| compound | symmetry | theory | result |
|---|---|---|---|
| Ac2 Se6 Tl3 Y1 | C2/m | r2SCAN+rVV10 | 6s orbital population per Tl atom (occupied states) 1.9; occupied Tl 6s band centre relative to the VBM -4.57 eV; 6p orbital population per Tl atom (occupied states) 0.9; 4d orbital population per Y atom (occupied states) 1.7; 6d orbital population per Ac atom (occupied states) 1.8; 5f orbital population per Ac atom (occupied states) 0.4 |
| Be2 Br5 Cs1 | C2 | r2SCAN+rVV10 | 5p orbital population per Cs atom (occupied states) 6.0; occupied Cs 5p band centre relative to the VBM -6.34 eV; 4p orbital population per Br atom (occupied states) 5.3; occupied Br 4p band centre relative to the VBM -1.43 eV |
| Au2 Sr4 Zn1 | R-3m | r2SCAN | 5d orbital population per Au atom (occupied states) 9.8; band center ε_5d − E_F of occupied Au states -4.74 eV; 3d orbital population per Zn atom (occupied states) 10; band center ε_3d − E_F of occupied Zn states -7.43 eV |
| Eu1 Na2 O12 P4 | P4/nbm | r2SCAN | 2p orbital population per O atom (occupied states) 4.6; occupied O 2p band centre relative to the VBM -7.89 eV |
| vanadyl arsenate (VO(AsO4)) | Pnma | r2SCAN | 3d orbital population per V atom (occupied states) 2.9; occupied V 3d band centre relative to the VBM -3.51 eV; 4s orbital population per As atom (occupied states) 0.5; occupied As 4s band centre relative to the VBM -8.67 eV; 4p orbital population per As atom (occupied states) 1.1; occupied As 4p band centre relative to the VBM -4.87 eV |
| S2 Ti9 | I4_1/amd | r2SCAN | 3d orbital population per Ti atom (occupied states) 3.0; band center ε_3d − E_F of occupied Ti states -1.15 eV; 3p orbital population per S atom (occupied states) 4.5; band center ε_3p − E_F of occupied S states -6.12 eV |
| C14H8Br2O2 | P2_12_12 | r2SCAN+rVV10 | 4p orbital population per Br atom (occupied states) 5.0; occupied Br 4p band centre relative to the VBM -2.43 eV |
| La2 Sn1 | I4/mmm | r2SCAN | 5p orbital population per Sn atom (occupied states) 2.8; band center ε_5p − E_F of occupied Sn states -1.81 eV |
| C10H10Br2Cu2N2 | P-1 | r2SCAN+rVV10 | 2p orbital population per C atom (occupied states) 2.6; occupied C 2p band centre relative to the VBM -6.09 eV; 4p orbital population per Br atom (occupied states) 5.6; occupied Br 4p band centre relative to the VBM -3.21 eV |
| 10H-lead iodide | - | r2SCAN+rVV10 | 6s orbital population per Pb atom (occupied states) 2.0; occupied Pb 6s band centre relative to the VBM -6.91 eV; 6p orbital population per Pb atom (occupied states) 1.6; 5p orbital population per I atom (occupied states) 5.3; occupied I 5p band centre relative to the VBM -1.56 eV |
| C1 Sn1 Th3 | Cmcm | r2SCAN | 5p orbital population per Sn atom (occupied states) 2.8; band center ε_5p − E_F of occupied Sn states -2.05 eV; 2p orbital population per C atom (occupied states) 3.0; band center ε_2p − E_F of occupied C states -2.40 eV |
| Ga4 Ir5 W1 | P4/mmm | r2SCAN | 5d orbital population per W atom (occupied states) 4.8; band center ε_5d − E_F of occupied W states -3.50 eV; 5d orbital population per Ir atom (occupied states) 8.0; band center ε_5d − E_F of occupied Ir states -3.46 eV; 4s orbital population per Ga atom (occupied states) 1.0; band center ε_4s − E_F of occupied Ga states -8.51 eV |
| Ac1 B3 H12 | Fm-3c | r2SCAN | 1s orbital population per H atom (occupied states) 0.9; occupied H 1s band centre relative to the VBM -1.80 eV |
| Ru2WGa | Fm-3m | r2SCAN | 4p orbital population per Ga atom (occupied states) 2.3; band center ε_4p − E_F of occupied Ga states -4.94 eV |
| Ba3NiRuIrO9 | P-3m1 | r2SCAN+U | 5p orbital population per Ba atom (occupied states) 5.9; band center ε_5p − E_F of occupied Ba states -12.05 eV; 3d orbital population per Ni atom (occupied states) 8.1; band center ε_3d − E_F of occupied Ni states -4.34 eV; 4d orbital population per Ru atom (occupied states) 5.6; band center ε_4d − E_F of occupied Ru states -5.04 eV |
| C16H12Cl4N2 | P2_1/c | r2SCAN+rVV10 | 3p orbital population per Cl atom (occupied states) 5.1; occupied Cl 3p band centre relative to the VBM -3.24 eV |
| Mg2 Ni5 Si4 | Fmmm | r2SCAN | 3d orbital population per Ni atom (occupied states) 8.9; band center ε_3d − E_F of occupied Ni states -2.61 eV; 3p orbital population per Si atom (occupied states) 3.2; band center ε_3p − E_F of occupied Si states -4.46 eV |
| Te2 Y5 Zn2 | Cmce | r2SCAN+rVV10 | 4d orbital population per Y atom (occupied states) 2.3; band center ε_4d − E_F of occupied Y states -1.91 eV; 3d orbital population per Zn atom (occupied states) 9.9; band center ε_3d − E_F of occupied Zn states -6.96 eV; 5s orbital population per Te atom (occupied states) 1.6; band center ε_5s − E_F of occupied Te states -12.58 eV |
| Y3AlSe2 | Immm | r2SCAN+rVV10 | 4d orbital population per Y atom (occupied states) 2.1; band center ε_4d − E_F of occupied Y states -2.79 eV; 3p orbital population per Al atom (occupied states) 2.4; band center ε_3p − E_F of occupied Al states -1.20 eV; 4p orbital population per Se atom (occupied states) 4.6; band center ε_4p − E_F of occupied Se states -4.56 eV |
| Ag1 O8 Rb1 Tc2 | C2/m | r2SCAN | 2p orbital population per O atom (occupied states) 4.7; occupied O 2p band centre relative to the VBM -3.15 eV |
| Pd1 Pt3 V2 | Pmm2 | r2SCAN | 3d orbital population per V atom (occupied states) 3.8; band center ε_3d − E_F of occupied V states -1.96 eV; 4d orbital population per Pd atom (occupied states) 9.2; band center ε_4d − E_F of occupied Pd states -3.39 eV; 5d orbital population per Pt atom (occupied states) 8.9; band center ε_5d − E_F of occupied Pt states -3.77 eV |
| MnPaP2N6 | C2/c | r2SCAN | 3p orbital population per P atom (occupied states) 1.3; occupied P 3p band centre relative to the VBM -7.34 eV; 2p orbital population per N atom (occupied states) 4.2; occupied N 2p band centre relative to the VBM -4.34 eV |
| Ag1 Ba2 Cu1 F2 Se2 | P-4m2 | r2SCAN | 4p orbital population per Se atom (occupied states) 5.1; occupied Se 4p band centre relative to the VBM -2.77 eV; 2p orbital population per F atom (occupied states) 5.7; occupied F 2p band centre relative to the VBM -5.35 eV |
| Ga1 Hf2 Pd1 | Amm2 | r2SCAN | 5d orbital population per Hf atom (occupied states) 2.9; band center ε_5d − E_F of occupied Hf states -2.19 eV; 4d orbital population per Pd atom (occupied states) 9.1; band center ε_4d − E_F of occupied Pd states -4.06 eV; 4s orbital population per Ga atom (occupied states) 1.1; band center ε_4s − E_F of occupied Ga states -6.97 eV |
| C1 Ge2 Pu1 Tc2 | P4/mmm | r2SCAN | 6d orbital population per Pu atom (occupied states) 2.3; 5f orbital population per Pu atom (occupied states) 5.5; band center ε_5f − E_F of occupied Pu states -0.95 eV; 4d orbital population per Tc atom (occupied states) 6.0; band center ε_4d − E_F of occupied Tc states -2.99 eV; 4s orbital population per Ge atom (occupied states) 1.2 |
| Cu5 Y4 Zn3 | Pm | r2SCAN | 4d orbital population per Y atom (occupied states) 2.4; band center ε_4d − E_F of occupied Y states -2.12 eV; 3d orbital population per Cu atom (occupied states) 9.7; band center ε_3d − E_F of occupied Cu states -3.22 eV; 3d orbital population per Zn atom (occupied states) 9.9; band center ε_3d − E_F of occupied Zn states -7.34 eV |
| Ag3 Cl8 Pd1 | R-3m | r2SCAN+rVV10 | 4d orbital population per Ag atom (occupied states) 9.8; band center ε_4d − E_F of occupied Ag states -2.53 eV; 4d orbital population per Pd atom (occupied states) 8.2; band center ε_4d − E_F of occupied Pd states -4.82 eV; 3p orbital population per Cl atom (occupied states) 5.4; band center ε_3p − E_F of occupied Cl states -3.06 eV |
| Mg2NiRuSb2 | Ibam | r2SCAN | 5p orbital population per Sb atom (occupied states) 4.0; band center ε_5p − E_F of occupied Sb states -3.78 eV |
| Ca1 In2 Te4 | I4/m | r2SCAN+rVV10 | 5s orbital population per In atom (occupied states) 1.1; occupied In 5s band centre relative to the VBM -5.45 eV; 5p orbital population per In atom (occupied states) 1.7; 5s orbital population per Te atom (occupied states) 1.8; occupied Te 5s band centre relative to the VBM -10.25 eV; 5p orbital population per Te atom (occupied states) 4.6 |
| Pd2 Pt1 Rh1 V2 | Pmc2_1 | r2SCAN | 3d orbital population per V atom (occupied states) 3.7; band center ε_3d − E_F of occupied V states -2.05 eV; 4d orbital population per Rh atom (occupied states) 8.3; band center ε_4d − E_F of occupied Rh states -3.03 eV; 4d orbital population per Pd atom (occupied states) 9.2; band center ε_4d − E_F of occupied Pd states -3.47 eV |
| F2 H1 N1 O4 S2 | P2_1 | r2SCAN+rVV10 | 2p orbital population per N atom (occupied states) 4.3; occupied N 2p band centre relative to the VBM -4.38 eV; 1s orbital population per H atom (occupied states) 0.5; occupied H 1s band centre relative to the VBM -7.70 eV; 3p orbital population per S atom (occupied states) 1.4; occupied S 3p band centre relative to the VBM -6.39 eV |
| Co3 N1 Sn1 | Fd-3m | r2SCAN | 2p orbital population per N atom (occupied states) 4.2; band center ε_2p − E_F of occupied N states -7.02 eV |